Computed values

Task: estimate the rVV10 result for a two-dimensional crystal of SnGeO3 in #14 (layer number N = 1).
Answer: ionization energy 6.3 eV

Q: What does LDA give for a (110)-oriented slab of InGaAs2 (approx. thickness 8 Å, Sb instead of the outermost As)?
A: The ionization energy is 4.6 eV.

Task: estimate the HSE06 result for the (010) surface of BaAgSbSe3 in P21/m (12.7 Å film).
Answer: ionization energy 5.0 eV

Task: estimate the TM result for the (001) surface of K2MgGeSe4 in I-42m (10.0 Å film).
Answer: ionization energy 5.1 eV

Q: What does LDA give for a two-dimensional crystal of diarsenic tritelluride (As2Te3)?
A: The ionization energy is 5.1 eV.

Task: estimate the r2SCAN result for the HfSn2GeO8(100) surface in #65 (9.9 Å thick).
Answer: ionization energy 7.2 eV

Q: What does r²SCAN+rVV10 give for the Ag2SnSSe2(010) surface in #36 (3.6 Å thick)?
A: The ionization energy is 5.3 eV.

Task: estimate the HSE06 result for the α-divanadium pentoxide(100) surface (3.5 Å thick).
Answer: ionization energy 9.2 eV

Q: What does r²SCAN+rVV10 give for the VCoNi2Si5(100) surface in #44 (3.8 Å thick)?
A: The ionization energy is 4.6 eV.

Q: What does sX-LDA give for a neutral vacancy on the oxygen sublattice (V_O) (next to 3 Pt) in a sheet of SnPt2O6 (27-atom host supercell) (remark: doubtful: the run may have ended in a false, metastable or unconverged electronic or spin state)?
A: The ionization energy is 8.6 eV.

Q: What does HISS give for the Zn3SSe2(010) surface in #9 (11.8 Å thick)?
A: The ionization energy is 6.7 eV.

Q: What does r2SCAN give for a two-dimensional crystal of In2Ga2S3Se (remark: doubtful)?
A: The ionization energy is 6.5 eV.

Task: estimate the HSE06 result for the (100) surface of K2MgH4 in I4/mmm (10.0 Å film).
Answer: ionization energy 4.2 eV

Q: What does HSE06 give for the (110) surface of Ag3Zn2F8 in C2/m (11.1 Å film)?
A: The ionization energy is 8.1 eV.

Task: estimate the HSE06 result for the Cd3HgS3Se(010) surface in #8 (4.2 Å thick).
Answer: ionization energy 6.5 eV

Task: estimate the PBEsol result for the KTcO3(001) surface in #11 (19.6 Å thick).
Answer: ionization energy 3.5 eV

Q: What does r2SCAN give for the (11-20) surface of BaCeN2 in P63/mmc (3.6 Å film)?
A: The ionization energy is 1.8 eV.

Task: estimate the LDA result for the YTaIr2Sb2(100) surface in #31 (11.2 Å thick).
Answer: ionization energy 4.0 eV

Task: estimate the LDA result for the (110) surface of Ga2NP in Pmc21 (6.1 Å film).
Answer: ionization energy 5.8 eV

Task: estimate the LDA result for a two-dimensional crystal of 1T-hafnium(IV) selenide in #164 (layer number N = 1).
Answer: ionization energy 5.7 eV

Task: estimate the HSE03 result for the MgRuO4(001) surface in #13 (7.6 Å thick).
Answer: ionization energy 6.8 eV

Task: estimate the HSEsol result for the (11-20) surface of Y2ScN3 in P-3m1 (6.7 Å film).
Answer: ionization energy 3.5 eV

Task: estimate the PBEsol result for the CaZn2Sb2(10-11) surface in #164 (10.2 Å thick).
Answer: ionization energy 4.0 eV

Task: estimate the HSE06+D3 result for a two-dimensional crystal of Ga4TeSeS2 in #6 (2 layers thick) (remark: doubtful).
Answer: ionization energy 5.6 eV